the reaction CHC* + O* → C2* + OH* on W(110) by harmonic transition-state theory on rev-vdW-DF2 (remark: this method missed its lab check on barriers) → log10 of the forward reaction rate per site in s⁻¹ at unit coverages and 200 °C -5.1, log10 of the forward reaction rate per site in s⁻¹ at unit coverages and 300 °C -1.9, log10 of the forward reaction rate per site in s⁻¹ at unit coverages and 400 °C 0.4, log10 of the reverse rate constant in s⁻¹ at 300 °C, per site at unit coverages 8.0
α-stannous oxide in P4/nmm, N-on-O substitution (N_O) by HSE06 hybrid DFT → minimum N–Sn interatomic distance in charge state -1 2.15 angstrom, N dopant offset from the lattice site at q = -1 0.01 angstrom